According to rev-vdW-DF2, gaseous GaC7H10N in the saturated vapor over solid Ga2(C5H4N)2(Me)4 (C5H4N has SMILES [c-]1ccccn1) (ordered model of a disordered molecular solid, C2/c symmetry, primitive-cell Z = 4) (remark: this method missed its lab check on differences between like compounds; melting and decomposition are ignored; this method overstates metal-organics' vapor pressures, on average over tenfold; this functional's sublimation energies depend on the pseudopotentials) has a molar fraction at a saturation vapour pressure of 1 Torr of 1.5e-05. At the LDA level, a bilayer of α-In2Se3-type In2S3 (fourfold side down) on α-In2Se3-type In2S3 (fourfold side up) sliding from AcBbA BcCaB to AcBbA CaAbC stacking (-2% equibiaxial strain, bottom-up stacking notation, uppercase anions) (remark: not checked against measurements; a layer's own planes slip at some shifts, so it may keep its form only by symmetry) shows an E_DW (shear wall, FK model) of 0.664 eV/nm, a FK-model line energy of a tensile stacking boundary of 1.248 eV/nm and a Frenkel–Kontorova width of a tensile-type domain wall of 6.89 nm. At the RPBE//rev-vdW-DF2 level, the reaction H2* → 2 H* on Si-terminated C54-TiSi2(111) precovered with 10.3 Cl per nm² (1.36 nm² cell) (remark: the surface itself rearranges; the layer rearranges into a lower form than its reference; an adsorbed state may be short-lived; the layer has a lower arrangement that the search missed; the barrier may be far too high, as the path may not begin at the reactant's lowest pose; counts from the reactant's rearranged layer; the top may be too high, as its layer is in a higher form than the reactant's; may include a further rebuilding of the surface) shows an E_a from the adsorbed reactant of 0.64 eV. At the DD-r²SCAN level, Re on Si's site in 4H-SiC (space group P63mc) (in its lowest form at each charge) (remark: not checked against measurements) shows a relaxation volume in charge state 0 of 6.8 Å3, a dE_f/dε for biaxial strain in the (001) plane, tension positive, q = 0 of -182 meV/%, a rate of change of the formation energy with uniaxial-stress tensile strain along [100], q = 0, lowest value over orientations of -80 meV/% and a dE_f/dε for uniaxial stress ∥ [100] (ε > 0 in tension, q = 0, max. over orientations) of -56 meV/%. According to PBEsol on HSE06 geometries, the N_O–P_Si pair in zircon (ZrSiO4) (charge +1, spin 1/2, about Cs symmetry, nucleus: Zr with 7 O at 2.12 to 2.42 Å and 1 N at 2.33 Å, 2.33 Å from the atom with the most spin) (remark: the isotropic part lacks core polarization) has a Zr-91 spin-dipolar hyperfine constant A_dip (A∥ = A_iso + 2A_dip) of 0.43 MHz. According to r²SCAN, the Ga_Al–N_O pair in alpha-aluminum oxide (space group No. 167) (lowest-energy structure taken separately for each charge) (remark: the spin is unsure; not checked against measurements) has a relaxation volume in charge state +1 with the Fermi level at the valence band maximum of 6.5 Å3, a relaxation volume (charge state +1, electron reservoir at the CBM) of 14.5 Å3, a strain derivative of the defect formation energy, dE_f/dε, for biaxial tension in the (001) plane, q = +1, E_F at the VBM of -153 meV/%, a rate of change of the formation energy with uniaxial-stress tensile strain along [100], q = +1, Fermi energy at the valence band edge, lowest value over orientations of -81 meV/% and an upper limit over orientations of the formation energy vs. tensile strain slope, uniaxial stress along [100], charge +1, Fermi energy at the valence band edge of -28 meV/%. According to r²SCAN, a Ga atom (bonded to 4 O; 3.12 Å from the defect) at interstitial H (charge -1; as a hydroxyl; nearest metals Ga at 2.6 Å, In at 2.6 Å, In at 2.6 Å, Ga at 3.1 Å and In at 3.2 Å) in amorphous indium-gallium oxide (1:1 In:Ga) (remark: such values missed their lab check; a learned potential made the glass; it may ionize in a larger cell; metals trap two of the electrons, and in HSE06 such forms are almost never as stable as charge +1; includes a lasting rearrangement of the glass) has a ⁷¹Ga quadrupole coupling constant (C_Q) of 18.5 MHz and an asymmetry η_Q of the quadrupole coupling tensor of 0.86. At the harmonic transition-state theory on RPBE//rev-vdW-DF2 level, the reaction SiFI* → SiF* + I* on Si/Ti-terminated Ti5Si3(0001) (remark: the program warned about an electronic state; the barrier may be far too high, as the top wasn't joined to the reactant; no saddle, as the path falls straight to the products) shows a log₁₀ of the forward rate constant k_f (s⁻¹) at 200 °C of 5.2, a log₁₀ of the forward rate constant k_f (s⁻¹) at 300 °C of 6.5, a log₁₀ of the forward rate constant k_f (s⁻¹) at 400 °C of 7.4 and a log10 k_b (s⁻¹ per site, unit coverages) at 300 °C of -1.3. At the r²SCAN-D4//ωB97X-D3(BJ) (ωB97X-V for some structures) level, the reactant complex of the gas-phase ligand exchange MoO2(acac)2 + Al(CH3)3 → MoO2(acac)(CH3) + Al(acac)(CH3)2 (singlet; acac: acetylacetonate) (remark: not checked against measurements) shows a H_rel (298 K, separated reactants as zero) of -111.8 kJ mol⁻¹. At the HSE level, F on O's site next to Sc on Hf's site in HfO2 (space group Pca21) (charge +1, spin 1/2, on the O site with 3 Hf at a mean 2.10 Å, about C1 symmetry, nucleus: O with 3 Hf at 2.06 to 2.14 Å, 2.67 Å from the atom with the most spin) (remark: a lower, rearranged state exists; the electron may be partly the host's own) shows a ¹⁷O A-tensor eigenvalue of smallest magnitude of 1.26 MHz, an intermediate-magnitude principal value of the ¹⁷O hyperfine tensor of 1.48 MHz, a ¹⁷O HFC principal value A_ii (greatest in magnitude) of -19.5 MHz and a core-polarization contribution to the ¹⁷O isotropic hyperfine coupling constant of 5.65 MHz. According to r²SCAN, an ordered substitutional alloy with In occupying 1/16 of the Ge sites in germanium (space group No. 227) (charge-neutral Ge15In cell with F-43m symmetry, sheared on the (111) plane in the [11-2] direction, remaining stresses relaxed to zero) has a Ge–Ge distance for the most elongated Ge–Ge neighbor pair under 35% shear strain of 2.553 Å. At the TASK level, interstitial H near the Si3N4/GaN(1-100) interface (5.8 Å into the GaN from interface 2, bonded to 1 Ga + 1 N at charge +1, bonded to 3 Ga at charge -1) (remark: one site in one model; shallow levels aren't counted) shows a charge state with minimum formation energy at the GaN VBM of 1 e and a most stable defect charge when the Fermi energy is at the bottom of the GaN conduction band of -1 e. At the r²SCAN+rVV10 level, the reaction B(CH3)3(g) → B(CH3)2* + CH3* (dissociative adsorption) at the two atoms of one dimer (bare Si and bare Si) on otherwise Cl-terminated Si(001)-(2×1) (periodic cell with a 2.36 nm² cross section) (remark: this method missed its lab check on barriers) shows a barrier height ΔE‡ referenced to the adsorbed reactant state of 0.09 eV, an energy of the activated complex with the isolated reactants taken as zero of -0.28 eV, a ΔE‡_rev of 2.01 eV and an effective barrier (largest climb from any state to a later one along the reaction path) of 0.09 eV. According to optB88-vdW//rev-vdW-DF2, HCOO adsorbed on Mo(110) precovered with 1.1 PhMe per nm² (simulation cell of 1.75 nm² in the surface plane) (remark: the same calculation in rev-vdW-DF2 missed its lab check on clean surfaces; the clean surface's cell may differ in width) has an adsorption energy penalty vs. the clean surface (positive = weaker binding) of -0.05 eV. According to r²SCAN, an O atom (bonded to 4 In; 3.98 Å from the defect) at an O vacancy (charge 0; the missing O was bonded to 4 In; nearest metals In at 1.8 Å, In at 1.9 Å, In at 2.4 Å, In at 2.5 Å and Ga at 3.5 Å) in amorphous In-Ga oxide (In:Ga = 2:1) (remark: not checked against measurements; a learned potential made the glass; with the core hole its sign may differ) has an initial-state O 1s core-level shift (CLS) from the mean O binding energy in the defect-free film of 0.20 eV and an O 1s BE shift (initial state only, same atom, defective minus pristine) of 0.01 eV. According to PBE0-D3(BJ) on a saddle from the learned potential OrbMol-v2, gas-phase [Co(tmeda)Cl2] + Cl ⟶ [Co(CH3N(CH2)CH2CH2N(CH3)CH3)Cl2] + HCl (tmeda: tetramethylethylenediamine) (remark: not checked against measurements; DFT didn't confirm this saddle) has a triplet transition-state electronic energy versus separated reactants of -1.0 kJ mol⁻¹. At the rev-vdW-DF2 level, the reaction CH3OH* → CH3* + OH* on Ru(0001) precovered with 1.3 PhEt per nm² (1.59 nm² cell, PhEt: ethylbenzene) (remark: this method missed its lab check on clean surfaces' barriers; only an estimate, as no saddle converged; the clean surface's cell may differ in width) shows a TS energy shift, covered minus clean surface, gas-referenced of -0.49 eV. According to transition-state theory on r²SCAN+rVV10, one H2O molecule in Nb2O5 in the amorphous state (bottleneck geometry for a single cell: centre to nearest atom of the empty glass 2.38 Å, shortest guest–glass separation H···O 1.65 Å) (remark: not checked against measurements; a learned potential made the glass; bonds of the glass change; may hold only below about 10^-8 Pa; for the intact gas, which may also react with the glass; a lower path may be missing; uncertain by an order of magnitude or more; a real film may be far more permeable) has a log10 permeability coefficient (mol m⁻¹ s⁻¹ Pa⁻¹) for that cell at 25 °C, dilute gas of -10.1. According to r²SCAN, a Ga atom (bonded to 4 O at 1.80 to 1.86 Å) (the higher in coupling of 2 such) in amorphous oxide with a metal composition of In:Ga:Zn = 1:3:2 (pristine, quenched model 6) (remark: such values missed their lab check; a learned potential made the glass) has a ⁷¹Ga quadrupole coupling constant (C_Q) of 7.5 MHz and an asymmetry η_Q of the quadrupole coupling tensor of 0.78. According to r²SCAN ΔSCF on HSE06 geometries, an O atom (bonded to 3 Al at 1.76 to 2.04 Å; 1.7 Å from the defect's centre; 3.5 Å into the amorphous Al2O3 from the interface) at an O vacancy (charge +2; 1.9 Å into the amorphous Al2O3 from the interface) in a stack of amorphous Al2O3 on β-Ga2O3(-201) (remark: atoms' shifts narrowly missed their lab check; one small model of the interface; the glass has partly ordered) has an O 1s chemical shift relative to the same atom in the absence of the defect of 1.72 eV. At the r²SCAN on HSE06 geometries level, the point defect Cr_Al in 2H-aluminum nitride (charge 0, spin 3/2, about Cs symmetry, nucleus: Al with 4 N at 1.88 to 1.89 Å, 3.05 Å from the atom with the most spin) shows an e²qQ/h of ²⁷Al of 2.11 MHz and a spin density integrated over the atom's Voronoi cell of 0.004 electrons. According to GGA-PBEsol, the band of the bend of OH bonded to Al and Si (one mode per cell) at the reacting site before the step Al-O-H* + Hf(NMe2)4 → Al-O-Hf(NMe2)3* + HNMe2 (earlier: AlMe3 monomer binds at O-H and loses Me as CH4, then H2O replaces the grafted group's Me with OH, releasing CH4 (twice)) on Q³ α-cristobalite SiO2(101) surface (4.9 SiOH nm⁻²) (lateral cell size 1.6 nm²) (remark: not checked against measurements; rough, from few k-points) has a total in-plane IR intensity per cell (both components added) of 97 km/mol. At the r²SCAN level, zirconium nitride (space group No. 225) (triaxial tension, σ_1 = σ_2 = σ_3) (remark: past the first instability in r2SCAN) shows a hydrostatic stress σ_h (tension positive) at 20% average linear strain of 43.3 GPa. At the binary-encounter-Bethe (BEB) theory on G0W0 levels//ωB97X-D3(BJ) level, gaseous TiF3 (name: titanium trifluoride) (remark: not checked against measurements) shows a peak electron-impact total ionization cross section (TICS) of 6.90 Å² and an electron impact energy at maximum σ_ion of 114 eV.